DFT results

PET-MAD-S 1.6 (machine-learned potential) predicts that In$_3$Zr (I4/mmm, tetragonal) ((001) biaxial strain, ε = +1.2%) has a strain energy per atom of 3.386 meV per atom and a mean in-plane normal stress in the tension-positive convention of 2.016 GPa.

PBEsol predicts that CdAg$_2$SiSSe$_3$ (Cm, monoclinic) ((001) biaxial strain, ε = -1%) has a lowest optical-branch frequency at the BZ center (negative for an imaginary mode) of 28.61 cm⁻¹.

PET-OMAD-S (machine-learned potential) gives AuKRbAs (P2$_1$/m, monoclinic) a volume per atom of 30.2 A^3/atom.

MACE-MPA-0+D3(BJ) (machine-learned potential) predicts that K2Li3I5 (C2/m) (remark: without LO-TO splitting) has a highest Γ-point phonon frequency of 324 cm⁻¹.

GLLB-SC gives BeSiAs$_2$ (I-42d, tetragonal) (lattice parameters set to BeSiP$_2$ values) a calculated E$_g$ (direct) of 1.260 eV.

mBEEF gives SnCsSb (R3m, rhombohedral) a calculated band-gap energy of 0.38 eV.

PET-OMat-S (machine-learned potential) predicts that LaLuZrGa2 (I-4m2) (at 4 GPa) (remark: without LO-TO splitting) has a highest Γ-point phonon frequency of 230 cm⁻¹.

r2SCAN gives L12 InPt$_3$ (under uniaxial strain of +2.4% in the [001] direction) a lowest optical-branch frequency at the BZ center (negative for an imaginary mode) of 93.32 cm⁻¹.

r2SCAN+D3(BJ)-ATM predicts that γ-Ta$_2$Ba$_4$O$_9$ (P6$_3$/m, hexagonal) has a total (electronic + ionic) dielectric constant of 16.8.

r2SCAN gives m-HfO$_2$ (under an applied pressure of 2 GPa) (remark: without LO-TO splitting) a highest Γ-point phonon frequency of 776 cm⁻¹. Experimentally, HfO2 (monoclinic, P21/c) at ambient pressure has a highest zone-centre phonon of 774 cm⁻¹ (highest Raman-active mode, Raman spectroscopy).

rVV10 predicts that Sn$_2$ZrSe$_6$ (C2/m, monoclinic) (remark: without LO-TO splitting) has a highest Γ-point phonon frequency of 227 cm⁻¹.

r2SCAN+SOC gives W2SiGe (P2/m) a near-Fermi-level density of states (DOS, window half-width ≈ 0.2 eV) of 0.614 states/eV per atom and an average v$_F$ of 6.665 10⁵ m/s.